First-principles data

## MgZn7Se8 (F-43m), Bi_Zn, ordered-alloy cell, site 4b, Se coordination number 4, mean interatomic distance to these Se atoms 2.47 Å
DD-RSH-CAM results
remark: a charge may not be stable; a lower state may be missing; a further charge may be stable
highest stable charge: 2 e